First-principles data

crystal & space group & case & functional & remark & result \\
\hline
c-[C(CC)CCCCHCH]* → CCHCHC(CC)CC* on Ru(10$\bar{1}$1) & - & - & rev-vdW-DF2 & not checked against measurements & reaction energy for separately adsorbed reactants and products -0.80 eV \\
a-InGaZnO$_{4}$ & - & O atom (bonded to 2 Ga and 1 Zn; 3.36 Å from the defect) at interstitial H (charge -1; as a hydroxyl; nearest metals Zn at 2.4 Å, Ga at 2.5 Å, Ga at 2.5 Å, In at 2.7 Å and Zn at 3.2 Å) & HSE06 on r2SCAN geometries & such values missed their lab check; a learned potential made the glass; metals trap two of the electrons, and in HSE06 such forms are almost never as stable as charge +1; includes a lasting rearrangement of the glass & NQCC C_Q for ¹⁷O 5.87 MHz \\
gaseous GeH(OH)2⁻ & - & singlet, anion of: hydridodihydroxogermanium & ωB97X-D3(BJ) & - & Hirshfeld charge on Ge -0.12 e; Hirshfeld charge of the monatomic H ligand on the Ge center -0.18 e; Hirshfeld charge per hydroxo ligand -0.35 e \\
missing O atom near the interface of amorphous Al$_{2}$O$_{3}$ with amorphous In$_{3}$GaZn$_{2}$O$_{8}$ & - & at a depth of 2.6 Å in amorphous In$_{3}$GaZn$_{2}$O$_{8}$ from interface 1, with 3 In and 1 Zn nearest neighbors & HSE06 hybrid DFT & one site in one model; a metastable level; the glass itself may hold the carrier; the defect moves or rebonds away from this site; not converged with the cell's size; a lower structure may be missing; this method missed its lab check & thermodynamic charge-state transition energy (+2/+1) measured from the valence band top of amorphous In$_{3}$GaZn$_{2}$O$_{8}$ 2.20 eV; trap depth below the conduction band of amorphous In$_{3}$GaZn$_{2}$O$_{8}$, +2/+1 transition 0.06 eV; thermodynamic charge-state transition energy (+2/+1) measured from the valence band top of amorphous Al$_{2}$O$_{3}$ 2.04 eV; trap depth below the conduction band of amorphous Al$_{2}$O$_{3}$, +2/+1 transition 3.39 eV \\
In-Ga-Zn oxide (amorphous, 10:1:1 metal atomic ratio) & - & Zn atom (bonded to 4 O; 3.05 Å from the defect) at an O vacancy holding one H (charge +1; as H on metal; the missing O was bonded to 3 In; nearest metals In at 2.1 Å, In at 2.3 Å, In at 2.4 Å, In at 2.9 Å and Zn at 3.2 Å) & HSE06 on r2SCAN geometries & such values missed their lab check; a learned potential made the glass & ⁶⁷Zn NQCC (C_Q) 19.2 MHz \\
a-Si$_{3}$N$_{4}$ surface bearing 4.3 NH$_{2}$ groups and 4.3 NH groups per nm² & - & reaction Ru(tmm)(CO)3 → Ru(tmm)(CO)2* + CO (Ru(tmm)(CO)3 = tricarbonyl(trimethylenemethane)ruthenium) at a full inhibitor layer of 2,2,6,6-tetramethyl-3,5-heptanedione (enol) (bound by Hthd + NH2* → C11H19O2* + NH3; 1.7 per nm²), less one molecule per cell,, 10 Pa gas pressure, 1.16 nm² cell & transition-state theory on r2SCAN+rVV10 & not checked against measurements; its edge-sharing tetrahedra may be unusually reactive; one patch of a glass that a learned potential made; the reference layer relaxed to a lower form; the slab has a lower form; with estimated vibrations & Arrhenius activation energy referenced to the adsorbed state at 250 °C 1.89 eV; log10 of the frequency factor for reaction of the adsorbed molecule in s⁻¹ at 250 °C 13.5; log10(k/s⁻¹) from the adsorbed state at 250 °C -4.7; log10 of the back-reaction rate constant in s⁻¹ at 250 °C 7.0; −k$_{B}$ d ln k$_{des}$/d(1/T) of the gaseous product at 250 °C 0.17 eV; log10(ν$_{des}$ / s⁻¹) of the gaseous product at 250 °C 14.2 \\
Ru$_{3}$LaB$_{2}$ & P6/mmm & r2SCAN-optimized geometry & HSE06 + Boltzmann transport with a constant mean free path & not checked against measurements & transverse ordinary magnetoresistance Δρ/ρ$_{0}$ (three-axis mean, B × mean free path = 100 T·nm) 1.1 %; transverse ordinary magnetoresistance Δρ/ρ$_{0}$ (three-axis mean, B × mean free path = 1000 T·nm) 32 %; orbital Δρ$_{∥}$/ρ$_{0}$ averaged over three axes at Bℓ = 100 T·nm 0.44 %; orbital Δρ$_{∥}$/ρ$_{0}$ averaged over three axes at Bℓ = 1000 T·nm 11 % \\
VC & Fm-3m & H trapped at a vacancy of C & RPBE on rescaled r2SCAN geometries & not checked against measurements; run without spin, though r2SCAN would give the crystal moments & log₁₀ c$_{v}$ for 50% H trapping at 100 °C (c$_{v}$ in vacancies per host atom) -23.4; log₁₀ c$_{v}$ for 50% H trapping at 400 °C (c$_{v}$ in vacancies per host atom) -12.9; log₁₀ c$_{v}$ for 50% H trapping at 800 °C (c$_{v}$ in vacancies per host atom) -8.1 \\
elementary step SiI$_{2}$* → SiI* + I* over the silicon-terminated (021) facet of C49-phase TiSi$_{2}$ (axis convention a < c < b) & - & - & rev-vdW-DF2 & this method missed its lab check; an adsorbate has partly split; the saddle has no imaginary mode on a rigid slab & E$_{TS}$ − E$_{IS}$, with the adsorbed reactant as initial state 0.00 eV \\
H$_{2}$ on an a-HfO$_{2}$ surface with an OH density of 6.7 nm⁻² & - & adsorbed as the whole molecule, 0.84 per square nanometre & r2SCAN+rVV10 & one small patch, and a learned potential made the glass & q$_{ads}$ (Bader, net) 0.00 e; E$_{vac}$(after adsorption) − E$_{vac}$(before adsorption) -0.03 eV \\
(010) surface of NiSi (indexed in Pnma with b as the shortest axis), initially clean, following adsorption of 3.5 bromine atoms per nm² & - & surface area of 1.13 nm² per cell & rev-vdW-DF2//r2SCAN+rVV10 & a rebuilt layer, which a real surface needn't reach; the starting surface has a lower form & work function 5.23 eV; ΔWF vs. unmodified surface 0.36 eV \\
Al$_{2}$O$_{3}$ (amorphous, 7.2 surface OH per nm²) & - & C atom (in C6H19AlN3; bonded to 3 H and N; C-N 1.48 Å; one of 2 alike) of reacted Al(NMe2)3 (turned into C6H19AlN3 (with H from the slab, on Al and O)), adsorbate coverage of 0.90 per nm² & HSE06 ΔSCF on r2SCAN+rVV10 geometries & not checked against measurements; one small patch, and a learned potential made the glass; the surface is metastable, as it has a lower form; other products may be lower & ΔE$_{B}$(C 1s) relative to C bonded to 3 H and N in Al(NMe2)3(g) 0.87 eV \\